Calculations on HBr phase III (Cmc21) with optB86b-vdW yield a lowest optical phonon at the zone centre (negative if imaginary) of 46.40 cm⁻¹.
Calculations on Al2B3Ga2P7 (I-4m2) with PBEsol yield a lowest optical phonon at the zone centre (negative if imaginary) of 74.09 cm⁻¹.
Calculations on K3ScV2O8 (P-3m1) with PBEsol yield a lowest optical phonon at the zone centre (negative if imaginary) of 41.22 cm⁻¹.
With PET-OMat-S (machine-learned potential), we obtain for F6GaInMn (P312) ((0001) plane strained biaxially by +3%) a lowest optical phonon at the zone centre (negative if imaginary) of 56.38 cm⁻¹.
Calculations on Cd4ZnSeTe4 (R3m) with PET-OMat-S (machine-learned potential) yield a lowest optical phonon at the zone centre (negative if imaginary) of 21.39 cm⁻¹, a mean lattice thermal conductivity at 300 K of 3.843 W/(m K), a lattice thermal conductivity across the c axis at 300 K of 3.977 W/(m K), a lattice thermal conductivity along the c axis at 300 K of 3.575 W/(m K) and a mean lattice thermal conductivity at 300 K with a single isotope of each element of 3.897 W/(m K).
With HISS, we obtain for CaPdSn (P4/nmm) a lowest optical phonon at the zone centre (negative if imaginary) of 38.29 cm⁻¹.
In the lab, unstrained MgSiO3 (enstatite, Pbca) shows a thermal conductivity of 4.5 W/(m K) (298 K, average of literature measurements, mostly 20-35 C). Calculations on MgSiO3 (C2/m) (+2.4% biaxial strain in the (001) plane) with r2SCAN yield a lowest optical phonon at the zone centre (negative if imaginary) of 149.0 cm⁻¹, a mean lattice thermal conductivity at 300 K of 20.10 W/(m K) and a mean lattice thermal conductivity at 300 K with a single isotope of each element of 20.42 W/(m K).
With PET-OMat-S (machine-learned potential), we obtain for chalcopyrite zinc tin diphosphide (I-42d) (ε = +1.6% along [001], all other strain components zero) a lowest optical phonon at the zone centre (negative if imaginary) of 81.96 cm⁻¹.
Calculations on CdGeS4Tl2 (I-42m) with PBEsol yield a lowest optical phonon at the zone centre (negative if imaginary) of 22.21 cm⁻¹.
With PBEsol, we obtain for Al2La6O (Fm-3m) a lowest optical phonon at the zone centre (negative if imaginary) of 19.20 cm⁻¹.
Calculations on HIOZr (R-3m) (8 GPa) with rVV10 yield a lowest optical phonon at the zone centre (negative if imaginary) of 66.79 cm⁻¹.
With r2SCAN+D3(BJ), we obtain for CF2Sc2 (R-3m) ((0001) plane strained biaxially by +1.5%) a lowest optical phonon at the zone centre (negative if imaginary) of 171.4 cm⁻¹.
With r2SCAN, we obtain for D022 tantalum trialuminide ((001) plane strained biaxially by +2%, remaining dimensions unchanged) a lowest optical phonon at the zone centre (negative if imaginary) of 157.4 cm⁻¹.
With PBEsol, we obtain for As3In7P3Sb (R3m) (remark: metallic, and in good metals electrons carry most of the heat; the lattice part leaves out scattering by electrons, so may be too high) a lowest optical phonon at the zone centre (negative if imaginary) of 23.47 cm⁻¹, a mean lattice thermal conductivity at 300 K of 9.515 W/(m K), a lattice thermal conductivity across the c axis at 300 K of 10.49 W/(m K), a lattice thermal conductivity along the c axis at 300 K of 7.569 W/(m K) and a mean lattice thermal conductivity at 300 K with a single isotope of each element of 9.539 W/(m K).
With SevenNet-l3i5 (machine-learned potential), we obtain for Ag3La2Pt4Zn (C222) ((100) plane strained biaxially by -2%) a lowest optical phonon at the zone centre (negative if imaginary) of 20.87 cm⁻¹.
With PBEsol, we obtain for In3ScSe6 (R3) (keeping the ScIn3S6 lattice) a lowest optical phonon at the zone centre (negative if imaginary) of 37.00 cm⁻¹.
Calculations on In5S3Sb3 (Pmm2) (keeping the In5Sb3Se3 lattice) with r2SCAN yield a lowest optical phonon at the zone centre (negative if imaginary) of 29.63 cm⁻¹.
With PET-OMat-S+D3(BJ) (machine-learned potential), we obtain for cadmium monoxide (CdO) (R3m) (+2% axial strain in the [0001] direction) a lowest optical phonon at the zone centre (negative if imaginary) of 48.87 cm⁻¹.
Calculations on AgGa4InS4Se4 (P-42m) with PBEsol yield a lowest optical phonon at the zone centre (negative if imaginary) of 39.88 cm⁻¹.
Calculations on AgCdLaSb2 (P3m1) (+1.5% [11-20]/[1-100] shear strain) with HSE06 yield a lowest optical phonon at the zone centre (negative if imaginary) of 45.20 cm⁻¹.
With EAM (force field), we obtain for Cu2Pt (Cmcm) a lowest optical phonon at the zone centre (negative if imaginary) of 101.6 cm⁻¹.
With HSE06, we obtain for Cu8NiRu3 (P-3m1) a lowest optical phonon at the zone centre (negative if imaginary) of 91.16 cm⁻¹.
With PET-OMat-S (machine-learned potential), we obtain for LiAlC (F-43m) a lowest optical phonon at the zone centre (negative if imaginary) of 511.2 cm⁻¹, a mean lattice thermal conductivity at 300 K of 35.05 W/(m K) and a mean lattice thermal conductivity at 300 K with a single isotope of each element of 35.35 W/(m K).
Calculations on CN2Ta2Ti (P-3m1) with PET-OMAD-S (machine-learned potential) yield a lowest optical phonon at the zone centre (negative if imaginary) of 104.0 cm⁻¹.